We ran GGA-PBEsol on orthorhombic ordered ZrSi₀.₅Ge₀.₅ [Pmn2₁, #31] and found that its formation energy is -0.96 eV atom⁻¹.
We ran MACE-MPA-0 (machine-learned potential) on monoclinic SrCH₂O₃Cl [C2/m, #12] and found that its formation energy is -1.86 eV atom⁻¹.